DFT results

Crystal; Symmetry; System; Theory; Remark; Energy relative to the I4mm ordering with 40% unlike pairs [meV per atom]
orthorhombic PbMgCdSn2S5; Fmm2, No. 42; I4mm-ordered, unlike-pair fraction 0%; PBEsol; doubtful: it includes the strain energy of another functional's geometry; 4.799
tetragonal HfTa2Nb2N5; I4/mmm, No. 139; I4mm-ordered, unlike-pair fraction 0%; PBEsol; doubtful; 13.95